Formula & Case & Method & Remark & Result \\
\hline
tBuCOOH adsorbed on amorphous SiO2 with 2.1 OSiMe3 and 2.1 OH per nm² & adsorbed without dissociation, 0.69/nm² & r²SCAN+rVV10 & distant slab atoms move, so it may depend on the cell's size; one small patch, and a learned potential made the glass; the surface is metastable, as it has a lower form; at best metastable, as a reacted form is lower in r2SCAN+rVV10 & net atoms-in-molecules (Bader) charge on the adsorbate -0.01 e; ΔE$_{vac}$ on adsorption -0.39 eV \\
PO adsorbed on the Ru(10$\bar{1}$5) surface & - & rev-vdW-DF2 & - & net QTAIM charge on the adsorbate -0.49 e; adsorbate-induced work function change, one adsorbate per 1.35 nm² 0.20 eV; upper end of the adsorbate's harmonic vibrational spectrum 896 cm^-1 \\